wurtzite CaO with 1 Zn on Ca sites in a 16-formula-unit supercell, stress σ = 0 | HSE06 on r2SCAN+rVV10 geometries (remark: not checked against measurements; the wurtzite cell's phonons weren't tested) | energy relative to the rock-salt phase 134.8 meV per formula unit